{"compound": "gas-phase dissociative ionization e⁻ + MeCH=NH → CH3CHN + H⁺ + 2 e⁻", "system": "parent molecule: ethanimine", "method": "B2GP-PLYP-D3(BJ)//ωB97X-D3(BJ)", "remark": "this method's mean absolute error is over its lab check's limit", "E_th (thermochemical, 0 K) [eV]": 17.31}
{"compound": "dissociative attachment process e + SOF2 → O⁻ + SF2 in the gas phase", "method": "PBE0-D3(BJ)//ωB97X-D3(BJ)", "remark": "not checked against measurements", "E_th (thermochemical, 0 K) [eV]": 4.16}
{"compound": "gas-phase dissociative electron attachment e⁻ + nBuOH → CH3CH2CH2CHOH + H⁻", "system": "parent molecule: 1-butanol", "method": "CCSD(T)//ωB97X-D3(BJ)", "remark": "not checked against measurements", "E_th (thermochemical, 0 K) [eV]": 3.31}
{"compound": "GeH(CO) + H⁺ + 2e⁻ channel in the electron ionization of gas-phase GeH2(CO)", "method": "CCSD(T)//ωB97X-D3(BJ)", "remark": "not checked against measurements", "E_th (thermochemical, 0 K) [eV]": 16.39}
{"compound": "the gas-phase dissociative electron attachment e⁻ + ScCp3 → ScCp2⁻ + Cp", "method": "ωB97M-V//ωB97X-D3(BJ)", "remark": "not checked against measurements; a ground state's spin is unsure", "E_th (thermochemical, 0 K) [eV]": 3.14}
{"compound": "gas-phase dissociative electron attachment e⁻ + SiF3(NMe2) → SiF2(NMe2)⁻ + F", "method": "B2GP-PLYP-D3(BJ)//ωB97X-D3(BJ)", "remark": "not checked against measurements", "E_th (thermochemical, 0 K) [eV]": 5.25}
{"compound": "H-atom loss on electron ionization of gaseous MoHF5 (products: MoF5⁺ + H + 2 e⁻)", "method": "ωB97M-V//ωB97X-D3(BJ)", "remark": "not checked against measurements", "E_th (thermochemical, 0 K) [eV]": 11.29}
{"compound": "the gas-phase dissociative ionization e⁻ + Co(C2Me2)(CO)(NO) → Co(C2Me2)(NO) + CO⁺ + 2 e⁻", "system": "C2Me2: 2-butyne", "method": "B2GP-PLYP-D3(BJ)//ωB97X-D3(BJ)", "remark": "not checked against measurements", "E_th (thermochemical, 0 K) [eV]": 15.68}
{"compound": "gas-phase ion-pair formation e⁻ + RhCp(CO)(PF3) → Rh(CO)(PF3)⁺ + Cp⁻ + e⁻", "method": "r²SCAN-D4//ωB97X-D3(BJ)", "remark": "not checked against measurements", "E_th (thermochemical, 0 K) [eV]": 9.77}
{"compound": "gas-phase dissociative ionization e⁻ + Ga(Me-amd) → Ga⁺ + Me-amd + 2 e⁻", "system": "Me-amd: N,N'-dimethylacetamidinato", "method": "PBE0-D3(BJ)//ωB97X-D3(BJ)", "remark": "not checked against measurements", "E_th (thermochemical, 0 K) [eV]": 9.60}
{"compound": "gas-phase dissociative electron attachment e⁻ + V(NEtMe)3 → V(NEtMe)2⁻ + NEtMe", "method": "PBE0-D3(BJ)//ωB97X-D3(BJ)", "remark": "not checked against measurements", "E_th (thermochemical, 0 K) [eV]": 2.62}
{"compound": "gas-phase dissociative ionization e⁻ + OSiMe3 → Si(O)Me2 + CH3⁺ + 2 e⁻", "system": "parent molecule: trimethylsiloxyl radical", "method": "PBE0-D3(BJ)//ωB97X-D3(BJ)", "remark": "not checked against measurements", "E_th (thermochemical, 0 K) [eV]": 11.19}
{"compound": "the gas-phase ion-pair formation e⁻ + WH5 → WH4⁺ + H⁻ + e⁻", "method": "CCSD(T)//ωB97X-D3(BJ)", "remark": "not checked against measurements", "E_th (thermochemical, 0 K) [eV]": 10.55}
{"compound": "Br-atom loss on electron ionization of gaseous ZrBr4 (products: ZrBr3⁺ + Br + 2 e⁻)", "method": "PBE0-D3(BJ)//ωB97X-D3(BJ)", "remark": "not checked against measurements", "E_th (thermochemical, 0 K) [eV]": 11.82}
{"compound": "electron-induced cleavage of a free Al(OH)3 molecule into neutral Al(OH)2, the OH⁺ fragment ion and 2 outgoing electrons", "method": "r²SCAN-D4//ωB97X-D3(BJ)", "remark": "not checked against measurements", "E_th (thermochemical, 0 K) [eV]": 18.28}
{"compound": "dissociative ionization of gaseous Fe(CO)3(NH3) to Fe(CO)2(NH3)⁺ + CO + 2e⁻ by electron impact", "method": "PBE0-D3(BJ)//ωB97X-D3(BJ)", "remark": "not checked against measurements", "E_th (thermochemical, 0 K) [eV]": 7.55}
{"compound": "gas-phase dissociative ionization e⁻ + IrCp(CO)(CNMe) → IrCp(CNMe)⁺ + CO + 2 e⁻", "system": "CNMe: methyl isocyanide", "method": "PBE0-D3(BJ)//ωB97X-D3(BJ)", "remark": "not checked against measurements", "E_th (thermochemical, 0 K) [eV]": 9.15}
{"compound": "gas-phase dissociative ionization e⁻ + SiH2(SMe2) → SiH(SMe2)⁺ + H + 2 e⁻", "method": "PBE0-D3(BJ)//ωB97X-D3(BJ)", "remark": "not checked against measurements", "E_th (thermochemical, 0 K) [eV]": 9.48}
{"compound": "the gas-phase dissociative electron attachment e⁻ + POCl3 → PCl3⁻ + O", "method": "CCSD(T)//ωB97X-D3(BJ)", "remark": "not checked against measurements", "E_th (thermochemical, 0 K) [eV]": 3.98}
{"compound": "dissociative ionization of gaseous C2F5I to CF2I⁺ + CF3 + 2e⁻ by electron impact", "system": "parent molecule: pentafluoroiodoethane", "method": "B2GP-PLYP-D3(BJ)//ωB97X-D3(BJ)", "remark": "this method's mean absolute error is over its lab check's limit", "E_th (thermochemical, 0 K) [eV]": 11.82}
{"compound": "CrO2 + Br⁺ + 2e⁻ channel in the electron ionization of gas-phase CrO2Br", "method": "CCSD(T)//ωB97X-D3(BJ)", "remark": "not checked against measurements; some of this molecule's thresholds have a large triples correction; spin-contaminated", "E_th (thermochemical, 0 K) [eV]": 14.74}
{"compound": "the gas-phase dissociative electron attachment e⁻ + LiBr → Li⁻ + Br", "method": "CCSD(T)//ωB97X-D3(BJ)", "remark": "not checked against measurements", "E_th (thermochemical, 0 K) [eV]": 3.58}
{"compound": "gas-phase dissociative ionization e⁻ + tfac → CH3C(O)CHCCF3 + O⁺ + 2 e⁻", "system": "parent molecule: the neutral radical of the trifluoroacetylacetonato ligand", "method": "PBE0-D3(BJ)//ωB97X-D3(BJ)", "remark": "not checked against measurements", "E_th (thermochemical, 0 K) [eV]": 19.27}
{"compound": "gas-phase dissociative electron attachment e⁻ + 4-ClC6H4NH2 → C6H4Cl⁻ (SMILES Clc1cc[c]cc1) + NH2", "system": "parent molecule: 4-chloroaniline", "method": "B2GP-PLYP-D3(BJ)//ωB97X-D3(BJ)", "remark": "not checked against measurements", "E_th (thermochemical, 0 K) [eV]": 3.04}
{"compound": "gas-phase dissociative ionization e⁻ + Ta(NEt)Br3 → Ta(NEt)Br2 + Br⁺ + 2 e⁻", "method": "PBE0-D3(BJ)//ωB97X-D3(BJ)", "remark": "not checked against measurements", "E_th (thermochemical, 0 K) [eV]": 16.00}
{"compound": "the gas-phase dissociative electron attachment e⁻ + Al(O2CH)3 → Al(O2CH)2⁻ (rearranged) + O2CH", "method": "B2GP-PLYP-D3(BJ)//ωB97X-D3(BJ)", "remark": "not checked against measurements", "E_th (thermochemical, 0 K) [eV]": 4.56}
{"compound": "electron-induced cleavage of a free ZnCl2(CO) molecule into neutral ZnCl2, the CO⁺ fragment ion and 2 outgoing electrons", "method": "ωB97M-V//ωB97X-D3(BJ)", "remark": "not checked against measurements", "E_th (thermochemical, 0 K) [eV]": 14.36}
{"compound": "the gas-phase dissociative electron attachment e⁻ + InH2 → InH + H⁻", "method": "PBE0-D3(BJ)//ωB97X-D3(BJ)", "remark": "not checked against measurements", "E_th (thermochemical, 0 K) [eV]": 0.84}
{"compound": "gas-phase dissociative electron attachment e⁻ + SeH(tBu) → SeH + tBu⁻", "method": "B2GP-PLYP-D3(BJ)//ωB97X-D3(BJ)", "remark": "not checked against measurements", "E_th (thermochemical, 0 K) [eV]": 2.63}
{"compound": "gas-phase dissociative ionization e⁻ + ScMe2 → ScMe + CH3⁺ + 2 e⁻", "method": "ωB97M-V//ωB97X-D3(BJ)", "remark": "not checked against measurements; spin-contaminated", "E_th (thermochemical, 0 K) [eV]": 12.27}
{"compound": "gas-phase dissociative ionization e⁻ + SiH2Ph → SiHPh⁺ + H + 2 e⁻", "method": "B2GP-PLYP-D3(BJ)//ωB97X-D3(BJ)", "remark": "not checked against measurements", "E_th (thermochemical, 0 K) [eV]": 10.49}
{"compound": "dissociative attachment process e + ZnClBr → Cl⁻ + ZnBr in the gas phase", "method": "CCSD(T)//ωB97X-D3(BJ)", "remark": "not checked against measurements", "E_th (thermochemical, 0 K) [eV]": 0.91}